Simulation summary

Task: estimate the ωB97M-V with measured sublimation enthalpies and rev-vdW-DF2's formation energy of the solid result for the reaction TiCpCl3(g) + Si2Cl6(g) + 7 H2(g) → TiSi2(s) + 5/2 C2H4(g) + 9 HCl(g) (remark: this method missed its lab check).
Answer: reaction enthalpy at 298 K 6.56 eV

Q: What does r2SCAN meta-GGA give for As on Ga's site with added H near the interface of Al2O3 on As-terminated In0.5Ga0.5As(001) (at a depth of 8.3 Å in In0.5Ga0.5As, measured from interface 1 between its upper As-terminated (001) face and Al2O3) (remark: one site in one model; one charge is only metastable; the same calculation in HSE06 missed its lab check)?
A: The transition level above valence band of In0.5Ga0.5As (0/-1) is 0.40 eV.

Q: What does ωB97M-V/SMD//B3LYP-D4 give for the aqueous cleavage of the B-N bond of B(OH)2-NHSiH3 (a cluster model of SiBN) by water (3 further explicit waters, in pure water, associative path) (remark: this method missed its lab check; the change with temperature is unreliable)?
A: The Gibbs energy barrier at 80 °C (largest rise from the reactants or any minimum reached first) is 96.1 kJ/mol, the log10 of the Eyring rate per bond in s⁻¹ (80 °C, in pure water) is -1.3, the Gibbs energy barrier at 160 °C (largest rise from the reactants or any minimum reached first) is 111.4 kJ/mol and the log10 of the Eyring rate per bond in s⁻¹ (160 °C, in pure water) is -0.5.

Task: estimate the rev-vdW-DF2 result for gaseous Cr(CH2SiMe3)4 (CH2SiMe3 has SMILES C[Si](C)(C)[CH2-]) (from the crystal with space group C2/c, 2 formula units per primitive cell, an ordered model of a disordered crystal).
Answer: dipole moment 0.12 D and mean Cr-C bond length 1.980 Å

Q: What does HSE06 hybrid DFT give for the N_O defect in amorphous InGaZnO4 with a low mass density of 5.24 g cm⁻³ (at the oxygen site bound to zinc at 2.02 and 2.04 Å and to indium at 2.22 and 2.23 Å prior to defect formation) (remark: a learned potential made the glass; not checked against measurements, and a related check on crystals missed; the RPA puts such levels lower in energy; one site in one model; includes a lasting rearrangement of the glass)?
A: The transition level below conduction band (+1/-1) is 1.09 eV.

Q: What does transition-state theory on PBEsol with r2SCAN+rVV10's prefactor give for a single Ir adatom at an Al-substituted A-type step of Ir(111), with every second edge atom replaced by Al (remark: the same calculation in r2SCAN+rVV10 missed its lab check on barriers; the adatom is metastable, as it's lower once it enters or rearranges the surface; the added element's arrangement is assumed)?
A: The rate per path of descending the step by a hop (25 °C) is 6.8e-06 s⁻¹, the rate per path of descending the step by a hop (100 °C) is 0.024 s⁻¹, the rate per path of descending the step by a hop (250 °C) is 270 s⁻¹ and the rate per path of descending the step by a hop (400 °C) is 49000 s⁻¹.

Q: What does RPBE//rev-vdW-DF2 give for the reaction C2H4* → 2 CH2* on Al-terminated Al3Ti(110) (remark: the reactant is unbound in this method, so this means little)?
A: The activation barrier from the adsorbed reactant is 1.17 eV.

Q: What does r2SCAN+rVV10//rev-vdW-DF2 give for the elementary step CH3OH* → CH3* + OH* on RhAl(110) with mixed Al/Rh termination (remark: not checked against measurements)?
A: The reaction energy (each species adsorbed separately) is -0.82 eV.

Q: What does r2SCAN on HSE06 geometries give for the H_i-H_i complex in HZO (Pc, No. 7) (polar orthorhombic phase, Hf and Zr in alternate (001) planes, charge -1, spin 1/2, about C1 symmetry, nucleus: Zr with 7 O at 2.06 to 2.33 Å and 1 H at 2.22 Å, 3.71 Å from the atom with the most spin) (remark: hardly checked against measurements for such a metal; this charge is never the stable one; the orbital term is left out, and may be large; the isotropic part lacks core polarization; in a test radical the isotropic part was over 25% off the all-electron value)?
A: The axial ⁹¹Zr hyperfine coupling b (A∥ = a + 2b) is -5.72 MHz.

Q: What does r2SCAN on r2SCAN+rVV10 geometries give for the adsorbed product of the step O-H* + (O)2Hf(NEtMe)2* → (O)3Hf(NEtMe)* + HNEtMe (earlier: Hf(NEtMe)4 binds at O-H and loses NEtMe as HNEtMe, then the grafted group loses NEtMe as HNEtMe to another O-H) on amorphous SiO2 surface with OH at an areal density of 4.1 nm⁻² (at a coverage of 0.69/nm²) (remark: one small patch, and a learned potential made the glass; the surface is metastable, as it has a lower form; the product may have lower forms)?
A: The shift of the vacuum level by the adsorbate (relative to the adsorbate-free surface) is -0.48 eV.

Task: estimate the transition-state theory on r2SCAN+rVV10 result for the reaction Mo(MeCp)(CO)2(NO) → O* + C8H7MoNO2* (Mo(MeCp)(CO)2(NO) = dicarbonyl(methylcyclopentadienyl)(nitrosyl)molybdenum) at a full inhibitor layer of butanethiol (bound by BuSH → C4H9S* + ½ H2; 5.9 per nm²) on bare Mo(110) surface (in-plane cell area 1.54 nm², pressure of the gas 10 Pa) (remark: not checked against measurements; from a constrained structure, not a true saddle; the final products' energy is unknown; the top may be a constrained point on the way into the layer; with estimated vibrations).
Answer: log10 of the net rate per site in s⁻¹, ignoring competing reactions (150 °C) -43.7, log10 of the net rate per site in s⁻¹, ignoring competing reactions (250 °C) -36.2 and log10 of the net rate per site in s⁻¹, ignoring competing reactions (350 °C) -31.0

Task: estimate the LAK on r2SCAN geometries result for an In atom (bonded to 5 O at 2.13 to 2.31 Å) in indium zinc oxide (amorphous, 1 In per 1 Zn) (quenched structure 3, no defects) (remark: such values missed their lab check, which had only other elements; a learned potential made the glass).
Answer: quadrupole coupling C_Q of ¹¹⁵In 135 MHz

Q: What does rev-vdW-DF2 give for the band of the C-H stretch of CH3 bonded to N (the highest in wavenumber of 3 such; 3 modes per cell) at the reacting site after the step N-H* + Hf(NMe2)4 → N-Hf(NMe2)3* + HNMe2 on (0001)-oriented β-Si3N4 with 6.0 NH2 and 6.0 NH surface species per nm² (1.5 nm² surface cell) (remark: such values missed their lab check in r2SCAN+rVV10; the product may have lower forms)?
A: The harmonic wavenumber (intensity-weighted mean) is 2997 cm-1.

Q: What does ωB97M-V without VV10//ωB97X-D3(BJ) give for gaseous IrCl(PF3) (name: chloro(trifluorophosphine)iridium)?
A: The dipole moment is 2.73 D.

Q: What does HSE06 on r2SCAN geometries give for a Zn atom (bonded to 4 O; 2.99 Å from the defect) at an O vacancy (charge 0; the missing O was bonded to 2 In and 2 Zn; nearest metals Zn at 1.5 Å, In at 1.9 Å, In at 2.4 Å, Zn at 2.6 Å and Zn at 3.0 Å) in amorphous In-Zn oxide (In:Zn = 1:3) (remark: such values missed their lab check; a learned potential made the glass; it may ionize in a larger cell; includes a lasting rearrangement of the glass)?
A: The quadrupole coupling C_Q of ⁶⁷Zn is -14.6 MHz.

Task: estimate the r2SCAN+rVV10 result for tetragonal P42/nmc Hf0.5Zr0.5O2 with Ti substituting 12.5% of the cations (epitaxial constraint: polar phase (001), biaxial strain +2%, orientation of lowest energy for this phase, 1 SQS, Hf14Zr14Ti4O64) (remark: the tetragonal cell is distorted, and is tetragonal only on average).
Answer: density 7.614 g/cm³ and effective polar phonon frequency 240 cm-1